Simulation summary

HSE06 on r2SCAN geometries run on amorphous InGaZnO₄ cooled from the melt at 270 K/ps, Zn atom (bonded to 3 O at 1.90 to 1.95 Å), defect-free, quenched sample 4 (remark: such values missed their lab check; a learned potential made the glass) finished: zinc-67 quadrupolar coupling C_Q = 50.5 MHz